First-principles data

crystal, functional, remark, result
"H hopping along O-Si⁴⁺-O at a thick Si(001)/SiO2 interface, model A (around 1: Si-O-Si 119° and 150°) at -1.5% strain", PET-MAD (a learned potential), -, formation energy referenced to the atom in crystalline Si -0.188 eV; hopping barrier 0.983 eV
"Si hopping along Si⁰-Si²⁺-NH(for O) at a rough Si(001)/SiO2 interface (entry 27: Si-Si 2.45 Å, Si-O-Si 142°) at +1.0% strain", PET-MAD (a learned potential), -, formation energy referenced to the atom in crystalline Si 2.92 eV; reaction energy ΔE for the diffusion step -0.465 eV
"P migration along O-Si⁴⁺-O at the Si(110)/SiO₂ interface under -6.0% strain (model C, around site 4, Si-O-Si angles 129° and 130°)", "HSE06 (VASP, on relaxed structures, arrangements: 3)", -, formation energy referenced to the atom in crystalline Si 4.18 eV; reaction energy ΔE for the diffusion step -0.425 eV
"B-doped a-Co₀.₅₀Si₀.₅₀/Si contact sample 1 (dopant on Si site 2, layer 1, coordination: 3 Co + 4 Si)", "HSE06 (our DFT code, unrelaxed)", -, energy change on segregation from the bulk -0.493 eV; change in electron Schottky barrier height 0.0594 eV
Ru (101̄2) grain boundary with substitutional S at the loose site, "r²SCAN (our DFT code, on a learned potential's structure, lead ang: 28)", -, specific resistance 0.715 fΩ m²
"substitutional B on Si site 1 (2 Ge and 2 Si neighbors) in layer 3 of the a-Ti₀.₆₂(Si,Ge)0.38/Si₀.₅Ge₀.₅ interface (sample 1)", "r²SCAN (VASP, relaxed)", -, energy change on segregation from the bulk -0.093 eV; change in electron Schottky barrier height 0.444 eV; dopant-induced volume change -12.0 Å³
"a-SiO₂ model D O migration path O→Si⁴⁺→O (site 40, θ(Si-O-Si) = 123°, 128°)", HSE06, -, formation energy referenced to the atom in crystalline Si 3.74 eV; reaction energy ΔE for the diffusion step 1.33 eV; hopping barrier 2.84 eV
vacancy-containing Cu Σ9(221) GB (host atom missing from the site with large free volume), "r²SCAN (CP2K, on a learned potential's structure)", -, specific resistance 0.1897 fΩ m²
second configuration of the (112̄3) grain boundary in ruthenium, r²SCAN, -, GB energy 2.07 J/m^2; excess volume 0.334 Å; specific resistance 0.7162 fΩ m²
a (20-21) grain boundary in Ru with O in hole 1 and H in hole 3 and Cl for its roomy atom, PET-MAD (a learned potential), -, average segregation energy per defect -0.978 eV; excess volume 1.10 Å
"Si hopping along Si⁰-Si²⁺-O at a rough Si(001)/SiO2 interface (entry 27: Si-Si 2.45 Å, Si-O-Si 142°) at +1.0% strain", "r²SCAN (VASP, relaxed, arrangements: 3)", -, formation energy referenced to the atom in crystalline Si 2.66 eV; reaction energy ΔE for the diffusion step -0.389 eV
CF2 leaving (H3C)2(H3SiO)Si-CF3, CCSD(T) at the basis limit, -, barrier height 1.540 eV; reaction energy ΔE 0.591 eV
"B-doped a-Ti₀.₃₃Si₀.₆₇/Si contact (sample 1, dopant on Si site 1 in plane 2, with 4 Si neighbors)", "PET-MAD (a learned potential, unrelaxed)", -, energy change on segregation from the bulk -0.134 eV
O/Pt(1 ML)/Ru(0001) (300 L O₂ dosed at 600 K), kinetic Monte Carlo on r²SCAN (our DFT code), -, oxygen coverage 0.00 ML
Σ27(115) grain boundary in Cu with S at interstitial site 1 in a 3-fold supercell, "PET-MAD (a learned potential, grain ang: 18, relaxed ang: 14)", -, average segregation energy per defect -0.438 eV; GB energy 0.641 J/m^2; excess volume 0.529 Å
Σ19(116) grain boundary in Cu with C in hole 1 and S in hole 2 and C for its roomy atom and S for its tight atom, "LDA (CP2K, on a learned potential's structure)", -, specific resistance 0.6971 fΩ m²
"Ge diffusion along Si¹⁺–O–Si⁴⁺ at the Si(110)/SiO₂ interface (model D, crossing 16, Si–O–Si angle 140°)", PET-MAD (a learned potential), -, formation energy referenced to the atom in crystalline Si 2.99 eV; reaction energy ΔE for the diffusion step 0.134 eV
H₃Si–GeH₃ bond insertion by AlBr, "CCSD(T) (PySCF, jul-cc-pV(D+d)Z)", -, barrier to insertion 132.66 kJ/mol; singlet-triplet energy gap ΔEST of the attacker 275.50 kJ/mol
Sn_Si impurity at film site 10 in wide sample 10 of the Si/a-Ti₀.₅₀Si₀.₅₀ interface (local coordination 4 Ti + 3 Si), "r²SCAN (VASP, relaxed)", -, energy change on segregation from the bulk -0.575 eV; change in electron Schottky barrier height -0.0178 eV; dopant-induced volume change 8.44 Å³
"a (10-11) grain boundary in Ru with O in hole 2 and O in hole 3 and O for its tight atom, in a 4-fold cell", r²SCAN, -, average segregation energy per defect -0.998 eV; GB energy -0.338 J/m^2; excess volume 0.465 Å; specific resistance 0.6378 fΩ m²
"substitutional P on Si site 1 (2 Ge and 2 Si neighbors) in layer 3 of the a-Ti₀.₅₀(Si,Ge)0.50/Si₀.₅Ge₀.₅ interface (sample 9)", "a tunnelling model on r²SCAN (VASP, relaxed)", -, log10 of the specific contact resistance in Ω cm² -9.43
C hopping along NH(for O)-Si⁴⁺-O in amorphous SiO2 with an oxygen vacancy (around 63: Si-O-Si 127° and 147°), PET-MAD (a learned potential), -, reaction energy ΔE for the diffusion step 0.327 eV; hopping barrier 1.44 eV
oxygen on Sc(0001) at -4.5% strain, "r²SCAN (our DFT code, free layers: 2, layers: 4)", -, E_ads(O) at 1/4 ML -6.56 eV; work function change at 1/4 ML -0.07 eV; vertical vibrational frequency of oxygen at a coverage of 1/4 monolayer 354 1/cm
N-doped Co Σ11(113) GB (interstitial site 1), PET-OMATPES (a learned potential), -, average segregation energy per defect -0.17 eV; GB energy 0.314 J/m^2; excess volume 0.416 Å
insertion reaction of SiCl(NH₂) with the H₃Si-I bond, ωB97M-V (Psi4), -, binding energy of the pre-reaction complex 13.05 kJ/mol; barrier to insertion 55.26 kJ/mol; ΔE of reaction -113.56 kJ/mol
"oxygen diffusion step around site 5 (Si–O–Si = 131° and 146°) of (001)Si/SiO₂ interface model A at a strain of +7.0%, following CH₂–Si(IV)–CH₂ with both CH₂ units on O sites", PET-MAD (a learned potential), -, reaction energy ΔE for the diffusion step 0.829 eV; hopping barrier 3.08 eV
"O–Si(IV)–O diffusion step for aluminum at the model E interface between Si(110) and SiO₂ (around site 25, Si–O–Si angles of 157° and 138°) in a cell with +1.5% strain and charge +1", PET-MAD (a learned potential), -, "defect formation energy E_form (atom referenced to its energy in c-Si, reference host in the same charge state) 1.97 eV; reaction energy ΔE for the diffusion step -0.278 eV"
O/V(1 ML)/Os/Ru(0001) (ε = -3%), the mean of r²SCAN and BEEF-vdW, -, E_ads(O) at 1/4 ML -5.59 eV; energy of adsorption of additional oxygen from 1/4 up to 1/2 monolayer coverage -4.85 eV; adsorption energy of oxygen on increasing the coverage from 1/2 to 1 ML -3.64 eV; vertical vibrational frequency of oxygen at a coverage of 1/4 monolayer 534 1/cm
O/Re(1 ML)/Ir/Pd(111) (ε = +8%), PET-MAD (a learned potential), -, E_ads(O) at 1/4 ML -5.38 eV; energy of adsorption of additional oxygen from 1/4 up to 1/2 monolayer coverage -4.99 eV; adsorption energy of oxygen on increasing the coverage from 1/2 to 1 ML -2.83 eV; vertical vibrational frequency of oxygen at a coverage of 1/4 monolayer 416 1/cm
adsorbed oxygen on a single-layer Ni skin on Cu(111) (slab strained by -2%), the mean of r²SCAN and BEEF-vdW, may be unconverged, work function change at 1/4 ML 0.74 eV
"Sb migration along O-Si⁴⁺-O at the Si(110)/SiO₂ interface under +2.4% strain (model C, around site 5, Si-O-Si angles 129° and 154°)", PET-MAD (a learned potential), -, formation energy referenced to the atom in crystalline Si 3.70 eV; reaction energy ΔE for the diffusion step -0.667 eV
oxygen on a monolayer of Rh on Os on Ru(0001), r²SCAN (VASP), -, E_ads(O) at 1/4 ML -1.98 eV; energy of adsorption of additional oxygen from 1/4 up to 1/2 monolayer coverage -1.46 eV; adsorption energy of oxygen on increasing the coverage from 1/2 to 1 ML -0.277 eV; vertical vibrational frequency of oxygen at a coverage of 1/4 monolayer 486 1/cm